r2SCAN+rVV10 gives the ligand transfer F* + SiCl4 → Cl* + SiFCl3, which hands Cl to a top Si atom (originally bonded to 3 O and 1 F) on α-cristobalite SiO2(101) with 4.9 F per nm² (1.63 nm² cell) a length of the new Cl-Si bond in the product of 2.01 Å.